First-principles data

| Compound | Space group | Method | Result |
|---|---|---|---|
| NaRhS2 | P-3m1 | GGA-PBEsol | Debye temperature from elastic constants 367.6 K |
| YZrGe | P4/nmm | WC | formation energy per atom -0.78 eV/atom |
| Sr4SeS3 | Pm-3m | OFR2 | hole effective mass (harmonic mean over directions) 0.513 mₑ; enthalpy of mixing ΔH_mix from the Fm-3m end members SrS and SrSe 10.63 meV atom⁻¹ |
| BaRuNiGe2 | I-4m2 | DFT-LDA | cell volume per atom 19.5 Å^3/atom |